Formula & Space group & Case & Theory & Remark & Result \\
\hline
amorphous HfO$_2$ with a surface OH density of 6.7 nm⁻² & - & O atom (bonded to H and Si, and to Hf of the surface; donating an H bond to O) of intact adsorbed SiMe3(OH), adsorbed at a surface density of 0.84 × 10¹⁴ per cm² & HSE06 ΔSCF on r²SCAN+rVV10 geometries & its lab check passed, but had no case like this; one small patch, and a learned potential made the glass & O 1s core ionization energy (relative to the vacuum level of the surface with no adsorbate, calibrated using one experimental peak) 536.87 eV; E$_B$(O 1s) − E$_B$(substrate O 1s) 2.52 eV \\
parallel bilayer of boron phosphide sliding from Ab Bc to Ab Ca stacking & - & atomic planes listed from the bottom, A/B/C for anions and a/b/c for cations & optB86b-vdW & not checked against measurements & γ$_{DW}$ (shear, Frenkel-Kontorova) 0.766 eV/nm; tensile-type domain boundary energy (Frenkel-Kontorova) 1.268 eV/nm; tensile soliton width (Frenkel-Kontorova model) 8.08 nm \\
4H-CSi & P6$_3$mc & defect pair of a F-on-C substitution and an As-on-Si substitution, 4H polytype, charge +2, on the C site with 4 Si at 1.89 Å and the Si site with 4 C at 1.89 to 1.90 Å, atom: F with 2 Si at 1.83 to 1.84 Å, part of the defect & r²SCAN ΔSCF & such values missed their lab check, which had only other elements & ΔE$_B$(F 1s) relative to F_C (q = +1) 0.35 eV; initial-state F 1s binding-energy shift with respect to the F_C defect with charge +1 0.47 eV; F 1s XPS shift due to final-state effects (referenced to fluorine substituting for carbon in the +1 charge state) -0.12 eV \\
H abstraction from adsorbed BH$_2$OC(CF$_3$)(CHC(CF$_3$)(O)), giving BHOC(CF$_3$)(CHC(CF$_3$)(O))* + H*, on Ir(111) & - & - & harmonic transition-state theory on r²SCAN+rVV10//rev-vdW-DF2 & the same calculation in rev-vdW-DF2 missed its lab check on barriers; the path may not begin at the reactant's pose; no saddle was found on the path & log10 k$_b$ (s⁻¹ per site, unit coverages) at 300 °C 11.3 \\
non-crystalline Si$_2$N$_2$O with functional groups at areal densities of 1.7 nm⁻² (NH$_2$), 3.4 nm⁻² (OH) and 3.4 nm⁻² (NH) & - & etch step (*NH)(*O)SiF2 + HF(g) + H2O(g) → (*O)SiF3···*NH2 + H2O(g) (HF adding across the Si-N back bond, with H2O as the proton's relay; once the site has reacted with 1 HF), Si site with initial bond lengths Si–F 1.58 and 1.60 Å, Si–O 1.62 Å, Si–N 1.68 Å, 1.18 nm² cell & r²SCAN+rVV10 & one patch of a glass that a learned potential made; one site of one small amorphous model; the surface is metastable, as it has a lower form & ZPE correction to the activation energy from the adsorbed state 0.04 eV; ΔE$_{ZPE}$ (coadsorption of both molecules, before reaction) 0.13 eV \\
GaN(0001) (0.75 ML OH + 0.25 ML H$_2$O, occupying all Ga top sites) & - & etch step *Ga + *OH + HBr(g) → *Ga-Br + H2O(g) (HBr turning OH into H2O), cell area 1.05 nm² & rev-vdW-DF2//r²SCAN+rVV10 & not checked against measurements; a higher saddle may lie on the way; other bonds change too; the polar slab has an unscreened field; the saddle covers only a later part of the step; the saddle covers only part of the step; the saddle may be that of another motion; the surface is metastable, as it has a lower form & backward barrier from the adsorbed product state 0.02 eV \\
amorphous SiOₓ with x = 1.75 (modelled as Si40O70) & - & reaction Si-O + HBr → Si-Br + H-O of one molecule with one Si-O bond, at one 1.63 Å bond picked for a low transition state, with the attacked Si bonded to 3 O and 1 Si, and the leaving O to 2 Si at an angle of 129° to the bond & transition-state theory on r²SCAN+rVV10 & not checked against measurements; the glass is a bond-switching model; may be several orders of magnitude too high; the highest of 2 saddles; rough, as the saddle's unstable mode wasn't resolved; no tunnelling or back reaction & log₁₀ of the elementary-step rate constant in s⁻¹ once the molecule has reached the bond, at 25 °C -7.5; log10(r/s⁻¹) for the per-bond rate r at 25 °C and an equilibrium gas pressure of 1 bar -7.9 \\
hexagonal La$_2$O$_3$ & - & defect pair of an O vacancy and an Y-on-La substitution, charge +1, spin 1/2, on the O site with 6 La at a mean 2.73 Å, about Cs symmetry, nucleus: Y with 6 O at 2.19 to 2.61 Å, part of the defect, 3.97 Å from the atom with the most spin & HSE06 & the isotropic part lacks core polarization & smallest-magnitude principal value of the ⁸⁹Y hyperfine tensor -14.3 MHz; ⁸⁹Y principal hyperfine coupling constant (intermediate in magnitude) -14.6 MHz; ⁸⁹Y hyperfine A-tensor eigenvalue of largest magnitude -22.0 MHz \\
substitutional Pd at the Co site 0.1 Å below the Co/Si-terminated CoSi(100) surface & - & - & r²SCAN+rVV10 on rescaled rev-vdW-DF2 geometries & the same calculation in rev-vdW-DF2 missed its lab check on pure metals; the slab may have a lower magnetic state; the clean slab may be magnetic & Pd-on-Co substitutional formation energy E$_{form}$ with chemical potentials from the elemental solids (Co ferromagnetic) -0.76 eV \\
amorphous In-Zn oxide (In:Zn = 2:1) & - & In atom (bonded to 6 O; 2.80 Å from the defect) at interstitial H (charge -1; as a hydroxyl; nearest metals Zn at 2.4 Å, Zn at 2.6 Å, In at 2.7 Å, In at 2.8 Å and In at 2.8 Å) & HSE06 on r²SCAN geometries & such values missed their lab check, which had only other elements; a learned potential made the glass; it may ionize in a larger cell; metals trap two of the electrons, and in HSE06 such forms are almost never as stable as charge +1 & indium-115 quadrupolar coupling C_Q -187 MHz \\
Ru(10-10) with 1.1 F per nm² on its terrace & - & etch step *RuF4 + *F → RuF5(g) (the Ru is an adatom, and takes F from the terrace), 0.92 nm² cell & rev-vdW-DF2//r²SCAN+rVV10 & not checked against measurements; its electronic state is in doubt; other bonds change too; r2SCAN+rVV10's magnetism here may be an artefact; the open-shell product is less sure & reaction energy with the separated products as the final state 6.06 eV; desorption energy of the gaseous reaction product 6.04 eV; desorption energy of the gas-phase product from its most stable adsorbed configuration found 5.71 eV \\
AlRu & Pm$\bar{3}$m & adsorbed H* on the (110) facet, unreconstructed vicinal (5 4 $\bar{1}$), [1$\bar{1}$1] step edges, 10.9 Å wide terraces, linear coverage of one H per 10.3 Å of step, step site with 1 foot Ru and 1 terrace Ru neighbours & r²SCAN+rVV10 on rescaled PBEsol geometries & not checked against measurements; run without spin, though a magnetic state may lie lower & energy relative to the most stable terrace site 0.06 eV \\
θ-Al2O3 & C2/m & N on O's site, on the O site with 4 Al neighbours at a mean 1.93 Å, net spin 1 μB at charge 0 and 0 μB at charge -1, in a metastable form at charge 0 & DD-r²SCAN & such values missed their lab check & emission FWHM at 0 K for electron capture in charge state 0 0.81 eV; emission FWHM at 0 K for hole capture in charge state -1 0.74 eV \\
bare tetragonal SrTiO3(001), SrO-ended & - & ordered monolayer of the phosphonic acid C12H27O3P (R-PO(OH)2 → RPO3H* + H*, R = dodecyl, H* on a surface anion), molecules packed at 4.95 per nm², 3 to a cell & optB88-vdW on rev-vdW-DF2 geometries & this kind of calculation missed its lab check; such changes were mostly too negative & work function shift ΔΦ on coating (vacuum-level step, excluding band bending) 1.75 eV \\
AlBrCl$_2$* → AlBrCl* + Cl* step on Al-terminated D0₂₃-ZrAl$_3$(110) & - & - & r²SCAN+rVV10//rev-vdW-DF2 & the same calculation in rev-vdW-DF2 missed its lab check & energy barrier for the surface reaction from the adsorbed initial state 0.15 eV; transition-state energy referenced to the vapour-phase reactant -2.21 eV \\
Ge(111)-2×2 with adatoms, otherwise clean & - & reaction I* + H* → HI(g) (recombinative desorption) at an adatom and the nearest rest atom (Ge-I and Ge-H), surface supercell of 1.66 nm² & r²SCAN+rVV10 & this method missed its lab check on barriers; no saddle was found & energy barrier 1.75 eV \\
amorphous gallium-zinc oxide (1:5 Ga:Zn) & - & O atom (bonded to 1 Ga and 2 Zn; 3.06 Å from the defect) at an O vacancy (charge 0; the missing O was bonded to 2 Ga and 1 Zn; nearest metals Ga at 1.3 Å, Ga at 1.5 Å, Zn at 2.6 Å, Zn at 3.1 Å and Zn at 3.1 Å) & LAK on r²SCAN geometries & such values missed their lab check; a learned potential made the glass & electric quadrupole coupling constant C_Q of the O-17 nucleus 3.49 MHz \\
elementary step SiH$_3$N(CH$_3$)$_2$(ads) → SiH$_2$N(CH$_3$)$_2$(ads) + H(ads) on PF$_3$-precovered (2.9 nm⁻²) δ-Ni$_2$Si(100) with Ni termination, indexed in the b < a < c setting & - & A = 1.05 nm² & r²SCAN+rVV10//rev-vdW-DF2 & the same calculation in rev-vdW-DF2 missed its lab check on clean surfaces' barriers; the layer rearranges into a higher form than its reference, and a lower one may exist; an adsorbed state may be short-lived; it may split as it lands & energy barrier for the surface reaction from the adsorbed initial state 0.08 eV \\
Be_Ti in a-Ti$_{42}$Si$_8$N$_{50}$ & - & unweighted average over sites & RPBE on r²SCAN geometries & not checked against measurements; a learned potential made the glass; only 2 sites gave a value; sites were chosen for an easy hop of the host's atom & dopant–vacancy pair binding energy, adjacent Ti vacancy, positive if attractive 0.06 eV; activation barrier for a jump into an adjacent vacant Ti site 0.38 eV \\
Hf_Zr in a-Zr$_{41}$Si$_{11}$N$_{48}$ & - & unweighted average over sites & r2SCAN & not checked against measurements; a learned potential made the glass & ΔE$_{sub}$, reference: bulk Hf, bulk Zr -0.12 eV \\
(0001) surface of β-Si$_3$N$_4$ covered with NH$_2$ (6.0 nm⁻²) and NH (6.0 nm⁻²) & - & reaction N-Al(NH2)(OiPr)* + NH3 → N-Al(NH2)2* + iPrOH (co-reactant's ligand exchange; following N-H* + AlMe2(OiPr) → N-AlMe(OiPr)* + CH4 and then N-AlMe(OiPr)* + NH3 → N-Al(NH2)(OiPr)* + CH4; the grafted Al is bonded to one N and two NH2 of the surface), simulation cell of area 1.50 nm² & r²SCAN+rVV10 & - & post-reaction bond distance R(Al-N) of the newly formed bond 1.87 angstrom \\
bare RuO2(110) & - & ordered monolayer of the phosphonic acid C12H27O3P (R-PO(OH)2 → RPO3H* + H*, R = dodecyl, H* on a surface anion), 3.4 molecules per nm², 2 per cell & optB88-vdW on rev-vdW-DF2 geometries & not checked against measurements; r2SCAN+rVV10's magnetism here may be an artefact; noisy by about 0.05 eV & work function of the surface without the monolayer 5.76 eV \\
face-centered cubic Au & - & vacancy-assisted diffusion of substitutional Ga on Au sites, path: the lowest for long-range travel & r2SCAN & - & activation energy for migration 0.31 eV \\
one strontium atom on an unsupported 1T-HfSe$_2$ monolayer with two selenium vacancies, one on each side, at the closest possible distance & - & - & RPBE on r²SCAN+rVV10 geometries & the same calculation in r2SCAN+rVV10 missed its lab check; the empty opening is metastable & E$_{bind}$ at the most favourable binding site, free-atom reference, positive when bound 2.45 eV; energy at the penetration transition state, referenced to the free atom -0.96 eV; energy relative to an adatom on the pristine sheet at its deepest site 0.23 eV; transition-state energy of through-layer migration, adatom on the pristine layer as reference 1.71 eV \\
ZrO$_2$ (orthorhombic, Pca21, polar) with 3.12% of the anions replaced by N and 3.12% by H & - & zero stress, Zr$_{32}$O$_{60}$N$_2$H$_2$ supercell, homogeneous switching with the polar and spacer layers exchanging roles & r²SCAN+rVV10 & not checked against measurements & polarization switching barrier 52.5 meV per formula unit; total energy change on polarization reversal with the dopant configuration frozen 37.2 meV per formula unit; spontaneous polarisation along c, taken as half the switched charge 51.4 μC/cm2 \\
Rh(001)/P4mm-PbZr$_{0.5}$Ti$_{0.5}$O$_3$(001)/Rh(001) junction in short circuit & - & 17 cation planes thick, ending in PbO, ordered alloy, fcc Rh strained to fit the film, single domain, planes counted from the interface that the polarization points away from & r²SCAN+rVV10 & not checked against measurements; the electrode is strained by up to 6.0%; an interface reacted & layer-averaged cation Bader charge (cation layer 13) 1.40 e; layer-averaged cation Bader charge (cation layer 14) 2.45 e; layer-averaged cation Bader charge (cation layer 15) 1.40 e; layer-averaged cation Bader charge (cation layer 16) 2.46 e; layer-averaged cation Bader charge (cation layer 17) 0.94 e \\
diamond cubic Si & - & defect pair of the C interstitial and a Zn substitutional, total spin moment of 1 μB in the +1 charge state and 0 μB in the 0 charge state & DD-r²SCAN & it has rearranged away from the named sites; the same atoms are lower as another defect; such values missed their lab check & vertical PL energy, conduction band electron captured by the defect at q = +1 0.54 eV; vertical optical ionization energy, electron to the conduction band, initial charge state 0 1.06 eV; classical (Franck-Condon) emission energy for radiative hole capture at charge 0 0.09 eV; vertical optical transition energy for hole ionization at q = +1 0.61 eV \\
In-Ga-Zn oxide (amorphous, 1:4:1 metal atomic ratio) & - & In atom (bonded to 5 O; 3.12 Å from the defect) at interstitial H (charge -1; as H on metal; nearest metals Ga at 1.6 Å, Ga at 2.1 Å, In at 3.1 Å, Ga at 3.3 Å and Ga at 3.4 Å) & HSE06 on r²SCAN geometries & such values missed their lab check, which had only other elements; a learned potential made the glass; usually not the lowest form at this charge; includes a lasting rearrangement of the glass & indium-115 quadrupolar coupling C_Q 121 MHz \\
B1 MgO & - & defect pair of a F-on-O substitution and a F-on-O substitution, charge +1, spin 1/2, about D2h symmetry, nucleus: O with 6 Mg at 2.09 to 2.14 Å, 2.09 Å from the atom with the most spin, mean of 4 alike & HSE06 & this charge is never the stable one; the sign means little, as η is near 1 & nuclear quadrupole coupling constant of ¹⁷O -0.27 MHz; asymmetry parameter η 0.90 \\
m-O$_2$Zr & - & Co-on-Zr substitution, charge +1, spin 2, about C1 symmetry, nucleus: O with 1 Co at 2.19 Å and 2 Zr at 2.25 to 2.28 Å, 2.19 Å from the atom with the most spin & DD-PBE0 on HSE06 geometries & a lower, rearranged state exists; the ground state is unsure & Fermi contact hyperfine coupling a$_{iso}$ of ¹⁷O -22.4 MHz; electron–nuclear dipolar coupling constant T for ¹⁷O (A∥ = A$_{iso}$ + 2T) -30.3 MHz; nuclear quadrupole coupling constant of ¹⁷O -14.5 MHz; ∫(ρ↑ − ρ↓) dV over the atom's Voronoi cell 0.955 electrons \\
Ir₁ on 3% biaxially strained (tensile) monolayer WSe$_2$ & - & - & transition-state theory on rev-vdW-DF2 with r²SCAN+rVV10's prefactor & the same calculation in r2SCAN+rVV10 missed its lab check on barriers & single-path hopping rate in the most favourable direction at 25 °C 2.1e-09 s⁻¹; single-path hopping rate in the most favourable direction at 100 °C 5e-05 s⁻¹; single-path hopping rate in the most favourable direction at 250 °C 5.0 s⁻¹; single-path hopping rate in the most favourable direction at 400 °C 2900 s⁻¹ \\
CoSi$_2$ & Fm$\bar{3}$m & Ga dissolved, Δμ$_i$ ≤ 0 and vacancy E$_f$ ≥ 0 as the only bounds on the rich limits, no limits from other compounds & optB86b-vdW on r²SCAN geometries & not checked against measurements; a lower, disordered structure isn't counted; this route is in doubt & equilibrium E$_a$ for interstitial diffusion from the ground-state site, Co-rich 4.50 eV; equilibrium E$_a$ for interstitial diffusion from the ground-state site, Si-rich 3.83 eV \\